{"compound": "AlBN2", "space_group": "No. 8", "system": "-1.5% (001) biaxial strain", "method": "DFT (LDA)", "V/N [A^3/atom]": 8.6}